Simulation summary

- 4H-SiC in P63mc, Cl on C's site next to N on C's site, 4H polytype, charge +1, spin 1/2, on the hexagonal site of C and the hexagonal site of C, about C1 symmetry, nucleus: C with 4 Si at 1.83 to 1.90 Å, 1.83 Å from the atom with the most spin: DD-PBE0 on HSE06 geometries isotropic ¹³C hyperfine coupling constant 25.9 MHz, dipolar part of the ¹³C hyperfine interaction, (A∥ − A<sub>iso</sub>)/2 2.08 MHz, Voronoi spin population of the atom 0.029 electrons
- Ar at the Σ17 (410)[001] symmetric tilt grain boundary in fcc Cu, substituting for Cu 0.8 Å from the boundary plane, one solute atom per 0.79 nm²: DFT (r2SCAN) (remark: this method missed its lab check) energy change on moving the solute from a substitutional site in bulk Cu to the segregation site -1.44 eV
- interstitial H near the interface of SiO2 on the polar faces of 4H-SiC (model 3), 3.1 Å into the amorphous SiO2 from interface 1, the Si face, (0001), of 4H-SiC against SiO2, bonded to 1 O at charge +1, bonded to 1 Si at charge -1: hybrid DFT (HSE06) (remark: one site in one model) net spin magnetic moment in charge state -1 0.00 μB, closest-neighbor bond length of the H atom, to Si, charge state -1 1.450 Å, IAO atomic charge of H for the defect in charge state -1 -0.18 e
- single In adatom on α-cristobalite SiO2(101) with 2.4 OSiMe3 and 2.4 OH per nm², without surface reaction: DFT-PBEsol (remark: the same calculation in r2SCAN+rVV10 missed its lab check; an atom lies within the surface) energy gain on adsorption of an isolated atom, E(slab) + E(free atom) − E(adatom/slab) 0.52 eV
- a-HfO<sub>2</sub>-coated a-InGa<sub>3</sub>Zn<sub>2</sub>O<sub>8</sub>, Hf atom (bonded to 6 O at 1.98 to 2.22 Å; 2.0 Å from the defect's centre; at the interface) at an O vacancy with added 2 H (charge +4; 1.0 Å into the amorphous HfO2 from the interface) in a stack: HSE06 ΔSCF (remark: atoms' shifts narrowly missed their lab check; one small model of the interface; includes a wider rearrangement of the stack; the passivant doesn't stay bonded at the defect; the frozen core made Hf's shifts 21% too large in test molecules) Hf 4f binding energy shift with respect to the same atom without the defect 1.05 eV
- monoclinic HfO<sub>2</sub>, Al<sub>Hf</sub>-Y<sub>Hf</sub> pair, charge -1, spin 1/2, about C1 symmetry, nucleus: O with 3 Hf at 2.04 to 2.13 Å, 4.9 Å from the atom with the most spin: r2SCAN on HSE06 geometries (remark: this charge is never the stable one; in a test radical the isotropic part was over 25% off the all-electron value) isotropic ¹⁷O hyperfine constant A<sub>iso</sub> -4.05 MHz, electron–nuclear dipolar coupling constant T for ¹⁷O (A∥ = A<sub>iso</sub> + 2T) -3.13 MHz
- MgO in Fm-3m, B<sub>Mg</sub>-Na<sub>Mg</sub> pair, charge 0, atom: O with 1 B at 1.40 Å, 3 Mg at 2.14 to 2.25 Å and 1 Na at 2.24 Å, 1.4 Å from the defect: DFT (r2SCAN) ground-state Bader charge of O -1.66 e, defect-induced change in the Bader charge on oxygen 0.01 e
- decomposition of surface-bound CH<sub>3</sub>CH<sub>2</sub>I to surface-bound CH<sub>3</sub>CHI and H on Mo(110) with 5.3 coadsorbed I atoms per nm², 1.12 nm² surface supercell: r2SCAN+rVV10//rev-vdW-DF2 (remark: the same calculation in rev-vdW-DF2 missed its lab check on clean surfaces' barriers; the layer rearranges into a higher form than its reference, and a lower one may exist; the barrier may be too high, as the path starts above the reactants' lowest state) reverse activation energy relative to the separately adsorbed products 0.78 eV
- ordered Mg<sub>0.25</sub>Zn<sub>0.75</sub>Se in P-43m, Co<sub>i</sub>, ordered compound, μ<sub>i</sub> set to the pure elements: r2SCAN with HSE06 band edges (remark: a lower state may be missing; not checked against measurements) formation energy ΔE<sub>f</sub> with the Fermi level at the center of the bandgap 1.67 eV, q minimizing the formation energy E<sub>f</sub>(q) at E<sub>F</sub> = E<sub>g</sub>/2 above the VBM 1 e
- gas-phase protolysis Ru(C2H5)Cp(CO)2 + HBr → RuCpBr(CO)2 + C2H6: ωB97M-V//ωB97X-D3(BJ) ratio of the Eckart tunneling-corrected to the uncorrected rate constant for the highest TS at 100 °C 2.9, ratio of the Eckart tunneling-corrected to the uncorrected rate constant for the highest TS at 200 °C 1.9, ratio of the Eckart tunneling-corrected to the uncorrected rate constant for the highest TS at 300 °C 1.5, ratio of the Eckart tunneling-corrected to the uncorrected rate constant for the highest TS at 400 °C 1.3
- amorphous oxide with a metal composition of In:Ga:Zn = 1:4:1, Zn atom (bonded to 4 O; 3.72 Å from the defect) at interstitial H (charge -1; as a hydroxyl; nearest metals Ga at 2.4 Å, Ga at 2.5 Å, Ga at 2.6 Å, Ga at 3.0 Å and In at 3.1 Å): DFT (r2SCAN) (remark: such values missed their lab check; a learned potential made the glass; metals trap two of the electrons, and in HSE06 such forms are almost never as stable as charge +1) electric quadrupole interaction constant C_Q(⁶⁷Zn) 25.9 MHz, electric field gradient asymmetry parameter 0.78
- an extra Sc atom in amorphous sp²-bonded BN, mean over cells' lowest sites: PBEsol on r2SCAN geometries (remark: not checked against measurements; the glass is a bond-switching model; the guest binds to a flaw of the glass in some cells; an electronic state is unsure; charge or spin leaves the guest in some cells; this method may prefer other sites; inside a band) charge-state transition level (2+/1+) referenced to the VBM -0.24 eV